Computed values

PBE0-D3(BJ)//ωB97X-D3(BJ) gives the gas-phase electron-impact dissociative ionization e + NbF₅(NH₃) → NbF₄(NH₃)⁺ + F + 2e (remark: not checked against measurements) a minimum energy thermochemically required for the reaction at 0 K of 12.44 eV.